First-principles data

[hybrid DFT (HSE06)] GaAgSO (Pc, monoclinic), P1 order with 50% unlike pairs (remark: doubtful): extinction coefficient at 589 nm = 0.044
[DFT (PBEsol)] AlSn2TaO6 (Fm-3m), on the lattice of ScSn2TaO6 (remark: doubtful): extinction coefficient at 589 nm = 0.207
[DFT (PBEsol)] Hf2VIn (P4/mmm) (remark: doubtful: two programs disagree under PBEsol): extinction coefficient at 589 nm = 2.662
[r²SCAN+rVV10] orthorhombic GeS, +1.8% shear strain between [010] and [001] (remark: doubtful): extinction coefficient at 589 nm = 0.371